Compound & System & Method & Remark & Binding energy (positive if bound) relative to interstitial H 4.0 Å into the amorphous SiO2 (Fermi level at the CBM of amorphous HfO2) [eV] \\
\hline
V_O + H near the interface of a-HfO2 on a-SiO2 & 1.5 Å deep in a-SiO2, measured from interface 1 & r2SCAN meta-GGA & one site in one model; the defect moves or rebonds away from this site; includes a wider rearrangement of the stack; not checked against measurements & 1.58 \\